{"compound": "Sc5AuGa2", "space_group": "I4/mcm", "method": "r2SCAN", "bulk resistivity times mean free path along the axis where the product is largest [×10⁻¹⁶ Ω m²]": 50.3}
{"compound": "orthorhombic Cu₂Pd₃Y₃", "space_group": "Cmcm", "method": "r2SCAN", "bulk resistivity times mean free path along the axis where the product is largest [×10⁻¹⁶ Ω m²]": 33.0}
{"compound": "monoclinic AlZn₁₁La", "space_group": "C2/m", "method": "r2SCAN", "bulk resistivity times mean free path along the axis where the product is largest [×10⁻¹⁶ Ω m²]": 18.8}
{"compound": "monoclinic Ga₄Cu₃", "space_group": "C2/m", "method": "r2SCAN", "bulk resistivity times mean free path along the axis where the product is largest [×10⁻¹⁶ Ω m²]": 11.7}
{"compound": "orthorhombic Ga₂RuCa", "space_group": "Pnma", "method": "r2SCAN", "bulk resistivity times mean free path along the axis where the product is largest [×10⁻¹⁶ Ω m²]": 41.5}
{"compound": "tetragonal Ir₂NiTi", "space_group": "P4/mmm", "method": "r2SCAN", "bulk resistivity times mean free path along the axis where the product is largest [×10⁻¹⁶ Ω m²]": 13.7}
{"compound": "hexagonal InPdHf", "space_group": "P-62c", "method": "r2SCAN", "bulk resistivity times mean free path along the axis where the product is largest [×10⁻¹⁶ Ω m²]": 100}
{"compound": "Ca2Zn3In5", "space_group": "Ibam", "method": "r2SCAN", "bulk resistivity times mean free path along the axis where the product is largest [×10⁻¹⁶ Ω m²]": 32.9}